Calculated properties

formula  space group  case  functional  remark  result
Al2TaNbO8  Cm  -  PBE0  doubtful: it includes the strain energy of another functional's geometry  formation energy referenced to the Cmc21 phases of AlTaO₄ and AlNbO₄ 1.788 meV per atom
CuW(010)  Cmme, no. 67  d_slab = 8.2 Å  LDA  -  surface energy 2.60 J m⁻²
HfTiO4  I-4m2  (100) surface, 5.8 Å film  GGA-PBE  -  ionization energy 6.61 eV
zinc-blende SiGe(110)  -  7.9 Å film with H-terminated surfaces  SCAN  -  electron affinity (EA) 3.29 eV